Within DFT-PBE, Mg3NiO4 (Pm-3m) is found to have a largest atom-resolved magnetic moment of 1.34 Bohr magnetons, a volume magnetization μ_0M of 0.00 T and a FM stabilisation energy against the most favourable competing order of -339 meV per magnetic atom. Within r2SCAN+rVV10, Ag3Ti3I14 (No. 1) (remark: the magnetic order is undecided) is found to have a largest atom-resolved magnetic moment of 0.89 Bohr magnetons, a volume magnetization μ_0M of 0.02 T and a FM stabilisation energy against the most favourable competing order of 0.0 meV per magnetic atom.